Computed values

When the Pd<sub>i</sub> defect in diamond (carbon) is calculated with r2SCAN with HSE06 band edges, the (2+/+) thermodynamic transition level above the valence band edge is 0.13 eV, the (2+/+) thermodynamic transition level below the conduction band edge is 5.18 eV, the (+/0) thermodynamic transition level above the valence band edge is 0.88 eV, the (+/0) thermodynamic transition level below the conduction band edge is 4.42 eV, the (0/-) thermodynamic transition level above the valence band edge is 3.81 eV and the (0/-) thermodynamic transition level below the conduction band edge is 1.50 eV. We ran r2SCAN meta-GGA on the (0001) surface plane of SrPdAs (#194) (terminated by a half layer of Sr, with PdAs beneath) and found that its workfunction is 1.46 eV. We ran r2SCAN meta-GGA on the (10-11) surface of BaSr2O3 (P-3m1) (ending in half a plane of Ba over O, from the bulk band edges) and found that its IP is 3.33 eV. We ran HSE06 hybrid DFT on La vacancy in BaLa2ZnS5 (I4/mcm) and found that its (+/-) thermodynamic transition level above the valence band edge is 0.86 eV, its (+/-) thermodynamic transition level below the conduction band edge is 1.47 eV, its (-/3-) thermodynamic transition level above the valence band edge is 0.91 eV and its (-/3-) thermodynamic transition level below the conduction band edge is 1.42 eV. When I on Se's site in RuPSe (P21/c) (in the growth that favours it most) is calculated with r2SCAN with HSE06 band edges, the defect formation energy ΔH<sub>D</sub>,q (q = +1, E<sub>F</sub> = E<sub>V</sub>) is 2.15 eV, the defect formation energy ΔH<sub>D</sub>,q (q = 0, E<sub>F</sub> = E<sub>V</sub>) is 2.76 eV and the defect formation energy ΔH<sub>D</sub>,q (q = -1, E<sub>F</sub> = E<sub>V</sub>) is 3.48 eV. When the Mo<sub>Te</sub> defect in α-molybdenum(IV) telluride (at the allowed chemical potentials that minimize its formation energy) is calculated with r2SCAN+rVV10 with HSE06 band edges, the defect formation energy ΔH<sub>D</sub>,q (q = +2, E<sub>F</sub> = E<sub>V</sub>) is 4.30 eV, the defect formation energy ΔH<sub>D</sub>,q (q = +1, E<sub>F</sub> = E<sub>V</sub>) is 3.57 eV, the defect formation energy ΔH<sub>D</sub>,q (q = 0, E<sub>F</sub> = E<sub>V</sub>) is 4.08 eV, the defect formation energy ΔH<sub>D</sub>,q (q = -1, E<sub>F</sub> = E<sub>V</sub>) is 4.74 eV and the defect formation energy ΔH<sub>D</sub>,q (q = -2, E<sub>F</sub> = E<sub>V</sub>) is 6.17 eV. When C on Si's site next to a vacancy of Ge in zinc-blende SiGe (F-43m) (an ordered alloy) is calculated with HSE06 hybrid DFT (remark: C_Si–v_Ge(-1) can rearrange into a lower defect; C_Si–v_Ge(-2) can rearrange into a lower defect), the (-/2-) thermodynamic transition level above the valence band edge is 0.83 eV and the (-/2-) thermodynamic transition level below the conduction band edge is 0.26 eV. When the (1 0 0) surface plane of SrSnSiO<sub>5</sub> (#15) (O-terminated, with O and SrSnSiO beneath) is calculated with r2SCAN meta-GGA, the surface energy per unit area is 0.67 J m⁻². When a N<sub>O</sub>-N<sub>O</sub> pair in A-type lanthanum sesquioxide is calculated with HSE06 hybrid DFT (remark: a level of N_O–N_O may be missing), the complex binding energy (positive if bound) for N<sub>O</sub> (q = -1) + N<sub>O</sub> (q = -1) ⇌ (N<sub>O</sub>-N<sub>O</sub>) (q = -2) is -0.14 eV. We ran r2SCAN+rVV10 with HSE06 band edges on the Cr<sub>Sn</sub> defect in MgSnAsP (#24) and found that its unpaired electron count at charge +1 is 1, its unpaired electron count at charge 0 is 2 and its unpaired electron count at charge -1 is 3. We ran r2SCAN meta-GGA on the (10-10) surface plane of CePdTl (#189) (terminated by a half layer of CePdTl, with Tl beneath) and found that its mean in-plane tensile surface stress is 0.8 N/m. When the N<sub>i</sub> defect in zinc-blende gallium mononitride is calculated with r2SCAN with HSE06 band edges, the (2+/+) thermodynamic transition level above the valence band edge is 0.34 eV, the (2+/+) thermodynamic transition level below the conduction band edge is 2.66 eV, the (+/0) thermodynamic transition level above the valence band edge is 2.36 eV, the (+/0) thermodynamic transition level below the conduction band edge is 0.65 eV, the (0/-) thermodynamic transition level above the valence band edge is 2.57 eV and the (0/-) thermodynamic transition level below the conduction band edge is 0.43 eV.